formula	symmetry	functional	volume [Å³ per atom]
NiPd2	R-3m	r2SCAN	13.8
RbMgP	P4/nmm	PBE	27.4
FeCoSi	P-3m1	PBE	11.0
Na5InS4	Pmn21	r2SCAN	24.3